DFT results

Within r²SCAN, the fluorite CoSi2 Σ11 (113)[1-10] symmetric tilt boundary with W replacing Co (solute coverage 1.07 atoms/nm²) (remark: not checked against measurements) is found to have an E_seg (best site, relative to the matching site in bulk CoSi2, negative if bound) of -1.88 eV.